Bi2Ag3Cs3 (R-3m) by r2SCAN+rVV10 → effective mass of electrons 0.37 m_0
NbCoSe4 (Pmn21) by r2SCAN+rVV10 → DOS at EF 0.19 per eV per atom
GaCu2IrSc4 (R-3m) by r²SCAN → mean Bader atomic volume of scandium 11.1 Å3, mean Bader atomic volume of iridium 29.3 Å3, mean Bader atomic volume of copper 20.0 Å3, mean Bader atomic volume of gallium 24.9 Å3
TaMnRuPt (Pmmm) by r²SCAN → magnetization M 0.00 μ_B/atom
C5H11F4N2P (P-1) by r2SCAN+rVV10 → Vzz(P) -11.9 ×10²¹ V/m², P quadrupolar asymmetry parameter ηQ 0.01
Y3RhAu2Zn3 (P-62m) by r²SCAN → reflectance (λ = 450 nm) 56 %, reflectance (λ = 550 nm) 46 %, reflectance (λ = 633 nm) 61 %, reflectance (λ = 650 nm) 62 %
kanonaite (AlMnSiO5) by r2SCAN+U → m*h,b 1.9 m_0, hole effective mass along [100] 1.9 m_0, effective hole mass along the crystallographic c axis 6.0 m_0
VNi6Rh2 (C2/m) by r²SCAN → DOS at EF 0.93 per eV per atom
Ga8Fe4Ca (I4/mmm) by r²SCAN → magnetic moment at the Ca site -0.04 Bohr magnetons, magnetic moment at the Fe site 2.40 Bohr magnetons
K2TeBr2Cl4 (I4/m) by r2SCAN+rVV10 → Vzz(Br) 33.5 ×10²¹ V/m², Br quadrupolar asymmetry parameter ηQ 0.00, magnitude of e²qQ/h at the Br site 250 MHz, highest nuclear quadrupole resonance frequency of bromine 125 MHz, Vzz(Cl) 16.0 ×10²¹ V/m², Cl quadrupolar asymmetry parameter ηQ 0.11
AgSr2Si (R3m) by r2SCAN+rVV10 → unscreened Drude plasma frequency ħω_p 2.60 eV, lowest principal unscreened plasma frequency 1.98 eV, lowest plasmon excitation energy 8.49 eV, solar absorptance of an opaque sample 53 %, T_vis of a 10 nm film 44 %, width of the energy range where the principal components of Re ε differ in sign 0.00 eV
C14H15N5S (P-1) by r2SCAN+rVV10 → carbon 2p occupation number per atom 2.8, C 2p-band center vs. VBM (occupied states) -5.53 eV, hydrogen 1s occupation number per atom 0.7, H 1s-band center vs. VBM (occupied states) -5.88 eV, nitrogen 2p occupation number per atom 3.2, N 2p-band center vs. VBM (occupied states) -4.79 eV